L12 TiZn3
functional: PET-OMat-S (machine-learned potential)
remark: without LO-TO splitting
top optical phonon: 251 cm⁻¹

GeSi4C4Sn (P3m1)
functional: r2SCAN
energy of formation: 0.21 eV per atom

CuSnO2 (P4mm)
functional: rev-vdW-DF2
energy of formation: -0.96 eV per atom

wurtzite CdSe (P63mc)
functional: GW (G0W0@PBE)
theoretical smallest direct gap: 1.353 eV
observed: band gap = 1.75 eV (wurtzite, 300 K)

4H-Ge, biaxial ε_∥ = +2%, (0001) plane
functional: PBEsol
mean in-plane stress, positive in tension: 2.950 GPa

ZrSiC2 (R3m)
functional: PBEsol
lattice constant a: 3.284 Å
lattice constant c: 16.88 Å
density: 4.529 g/cm³
mean distance to the nearest neighbour: 1.969 Å

Mn3Pt (Pm-3m)
functional: PBEsol
remark: not the ground state
volume: 11.6 Å³ per atom

WMoN2 (P3m1)
functional: revPBE
lowest optical phonon at the zone centre (negative if imaginary): 91.40 cm⁻¹

MnCo4Ni3 (P-4m2)
functional: PBEsol
density of states within about 0.2 eV of the Fermi level: 1.128 states/eV per atom
spin polarisation near the Fermi level: -39.39 %
largest spin moment on one atom: 2.886 μB

MnBO3 (R-3)
functional: LDA
remark: doubtful: it includes the strain energy of another functional's geometry
energy of formation: -2.33 eV per atom

ScAlN2 (I4_1/amd), biaxial ε_∥ = +0.8%, (001) plane
functional: PBEsol
theoretical band gap: 0.90 eV

Cd2SSe (R3m)
functional: HSE03
theoretical smallest direct gap: 1.489 eV

PtCu (P63/mmc)
functional: PBEsol
energy of formation: -0.14 eV per atom

HfZr2Ti2N5 (I4/mmm), biaxial ε_∥ = -1.2%, (110) plane
functional: PBE
strain normal to the (110) plane: 0.560 %

orthorhombic SiSe2, biaxial ε_∥ = -1.5%, (100) plane
functional: rev-vdW-DF2
theoretical smallest direct gap: 1.567 eV

ScHf2V (Pmm2)
functional: PET-OMat-S (machine-learned potential)
remark: without LO-TO splitting
top optical phonon: 202 cm⁻¹